TASK predicts that an O vacancy with 2 N in place of 2 O beside it near the interface of amorphous SiO2 on amorphous InGaZnO4 (6.4 Å into the amorphous InGaZnO4 from interface 1) (remark: one site in one model; one charge is only metastable; the defect moves or rebonds away from this site; a nearby site is lower; a lower state of another sort isn't counted; includes a wider rearrangement of the stack; an unsure charge correction; the same calculation in HSE06 missed its lab check) has a transition level above valence band of amorphous InGaZnO4 (+5/+4) of 3.56 eV.